θ-CuAl2 (211) twin boundary with Ta replacing Cu, areal solute density 1.36 atoms/nm² / DFT-r2SCAN (remark: may include another fault beside the boundary; a lower, rearranged form isn't counted) / minimum Ta-Cu distance: 2.51 Å / minimum Ta-Al distance: 2.58 Å / change in grain boundary normal expansion with respect to the clean boundary: 0.06 Å
Ta at the Σ27 (115)[1-10] symmetric tilt grain boundary in fcc Cu, substituting for Cu, 1.0 solute atoms per nm² / DFT-r2SCAN (remark: may depend on the cell's size) / minimum Ta-Cu distance: 2.56 Å / QTAIM (Bader) atomic charge of the Ta solute: 1.20 e / change in grain boundary normal expansion with respect to the clean boundary: 0.04 Å